First-principles data

cubic Si (#227), perfect 60° dislocation with an interstitial Ru at its core,, Burgers vector 1/2⟨110⟩, line along ⟨110⟩, glide plane (111), core structure: glide set, with a 5/7 ring and its core atoms paired along the line, one defect per 15.4 Å of line / r²SCAN / distance between ruthenium and its closest atom in the bulk, charge 0: 2.44 angstrom / net charge on the ruthenium atom from Löwdin population analysis, for the bulk defect with total charge 0: 0.22 e / m_Hirshfeld(Ru) in the bulk, q = 0: 0.96 μ_B / relaxation volume Ω_rel in the bulk for charge state 0: 2.2 Å3